Formula & System & Theory & Remark & Initial-state Zn 1s core-level binding energy shift relative to the Zn average in the defect-free film [eV] & Initial-state Zn 1s core-level shift (CLS) from the same atom's binding energy in the pristine structure [eV] \\
\hline
amorphous InGaZnO$_4$ & Zn atom (bonded to 4 O; 1.63 Å from the defect) at an O vacancy (charge +2; the missing O was bonded to 2 Ga and 1 Zn; nearest metals Zn at 1.6 Å, Ga at 2.3 Å, Ga at 2.3 Å, Ga at 2.6 Å and Ga at 3.2 Å) & r²SCAN & not checked against measurements; a learned potential made the glass; without the cell's charged background, about 0.2 eV higher per unit of positive charge; with the core hole its sign may differ & 0.73 & 0.47 \\